First-principles data

Q: What does HSE06 give for platinum diantimonide [Fm-3m] (remark: doubtful)?
A: The mean Fermi velocity is 7.376 10⁵ m/s.

Task: estimate the r2SCAN result for Cu3Cd [Pm-3m] (remark: doubtful).
Answer: mean Fermi velocity 11.62 10⁵ m/s

Task: estimate the LDA result for ordered YTe0.5Se0.5 [R3m] (remark: doubtful).
Answer: mean Fermi velocity 2.867 10⁵ m/s

Task: estimate the r2SCAN result for InZn2Sn [Fm-3m] (remark: doubtful).
Answer: mean Fermi velocity 10.51 10⁵ m/s

Task: estimate the PBEsol result for Ba2IrCu [R3m] (at 0.5 GPa) (remark: doubtful).
Answer: mean Fermi velocity 2.807 10⁵ m/s

Q: What does HSE06 give for Zr2NbAu [P4/mmm] (remark: doubtful)?
A: The mean Fermi velocity is 4.381 10⁵ m/s.

Q: What does SG4 give for AgIn3 [P4/mmm]?
A: The mean Fermi velocity is 10.35 10⁵ m/s.

Q: What does LDA give for ordered W0.5Mo0.5Al [Pm] (in the WMoNi2 lattice) (remark: doubtful)?
A: The mean Fermi velocity is 5.256 10⁵ m/s.